Computed values

Within DFT-r2SCAN, a Zn atom (bonded to 4 O; 2.54 Å from the defect) at interstitial H (charge +1; as a hydroxyl; nearest metals Ga at 2.3 Å, Zn at 2.4 Å, Zn at 2.5 Å, Zn at 2.6 Å and In at 3.1 Å) in amorphous In-Ga-Zn oxide (In:Ga:Zn = 1:1:2) (remark: not checked against measurements; a learned potential made the glass; without the cell's charged background, about 0.2 eV higher per unit of positive charge; with the core hole its sign may differ) is found to have an initial-state Zn 1s core-level shift (CLS) from the mean Zn binding energy in the defect-free film of 0.01 eV and a Zn 1s binding energy shift in the initial-state approximation, relative to the same atom without the defect of 0.54 eV.

Within r²SCAN+rVV10, a cobalt interstitial (Co_i) in α-tin(II) oxide is found to have a cobalt Bader net charge at a total defect charge of +1 of 0.13 e.

Within scalar-relativistic r²SCAN, an isolated neutral Cl–Ni atom pair (putative electronic ground state) is found to have an energy of the next electron configuration found above the lowest at 0.3 Å separation of 0.17 eV, an energy of the next electron configuration found above the lowest at 0.45 Å separation of 0.81 eV, an energy of the next electron configuration found above the lowest at 0.5 Å separation of 0.25 eV, an energy of the next electron configuration found above the lowest at 1 Å separation of 0.47 eV, an energy of the next electron configuration found above the lowest at 1.1 Å separation of 0.39 eV and an energy of the next electron configuration found above the lowest at 1.2 Å separation of 0.89 eV.

Within LAK on r²SCAN geometries, an O atom (bonded to 2 In and 1 Ga; 2.98 Å from the defect) at an O vacancy holding one H (charge -1; as H on metal; the missing O was bonded to 1 In, 1 Ga and 1 Zn; nearest metals In at 1.5 Å, Ga at 1.6 Å, Ga at 2.6 Å, Ga at 3.5 Å and Ga at 3.6 Å) in a-InGaZnO4 (remark: such values missed their lab check; a learned potential made the glass; the structure isn't a minimum in HSE06; metals trap two of the electrons, and in HSE06 such forms are almost never as stable as charge +1) is found to have a ¹⁷O QCC (C_Q) of 5.29 MHz.

the bond scission of adsorbed AlHI that gives AlI* and H* on copper (111) was studied in harmonic transition-state theory on rev-vdW-DF2 (remark: this method missed its lab check on barriers), where its log10 of the backward rate constant in site⁻¹ s⁻¹ at 300 °C and unit coverages equals 10.8.

breakdown of CCHNC already adsorbed on nickel (111) into CHC* and CN* was studied in rev-vdW-DF2 (remark: not checked against measurements), where its ΔE of reaction with adsorbates at infinite separation equals -0.03 eV.

Within r²SCAN+rVV10, free-standing monolayer 1H-MoS2 at 2% biaxial tension with two S vacancies, one in each face and as close as possible, plus one adsorbed Al atom (at its landing site) is found to have a net atomic charge of Al from Bader analysis of 0.68 e, a Hirshfeld spin moment of Al of 0.01 μ_B, a net spin magnetization of 1 μ_B, a shortest Al–S distance d_min of 2.69 angstrom and a shortest Al–Mo distance d_min of 3.13 angstrom.

A C atom (bonded to 3 H and C; one of 2 alike) of intact adsorbed AlMe2(OiPr) on amorphous Si3N4 bearing 4.3 NH2 groups and 4.3 NH groups per square nanometer (surface coverage 0.86 nm⁻²) was studied in PBEsol ΔSCF on r²SCAN+rVV10 geometries (remark: its lab check passed, but had no case like this; one small patch, and a learned potential made the glass; the surface is metastable, as it has a lower form), where its C 1s binding energy (referenced to the vacuum level of the adsorbate-free surface, calibrated to one measured line) equals 288.43 eV.